First-principles data

Calculations on monoclinic WNbO$_{2}$Cl$_{4}$ in Cm with r²SCAN+rVV10, from the Fermi surface yield a mean plasma frequency of 2.69 eV.

Calculations on orthorhombic PbZn$_{5}$La$_{2}$ in Cmcm with r²SCAN, from the Fermi surface yield a mean plasma frequency of 2.75 eV.

With r²SCAN+rVV10, from the Fermi surface, we obtain for tetragonal Pb$_{3}$In$_{10}$Te$_{3}$ in P4/mmm a mean plasma frequency of 5.25 eV.

Calculations on cubic Pt$_{3}$NaO$_{4}$ in Pm$\bar{3}$n with r²SCAN, from the Fermi surface yield a mean plasma frequency of 4.22 eV.

With r²SCAN, from the Fermi surface, we obtain for TiFeCo2 in Fm-3m a mean plasma frequency of 4.52 eV.

Calculations on trigonal SnSiP in P$\bar{3}$m1 with r²SCAN, from the Fermi surface yield a mean plasma frequency of 4.40 eV.

Calculations on orthorhombic GaCa in Cmcm with r²SCAN, from the Fermi surface yield a mean plasma frequency of 4.17 eV.

Calculations on NbNi2Rh in Pmmn with r²SCAN, from the Fermi surface yield a mean plasma frequency of 2.68 eV.